Computed values

compound & symmetry & system & method & mean NN distance [Å] & slab thickness between the outermost nuclei [Å] & minimum interatomic distance [Å] \\
\hline
MgV2O6 & C2/m & (010) surface, 5.2 Å film & DFT (PBEsol) & 1.722 & 5.056 & 1.633 \\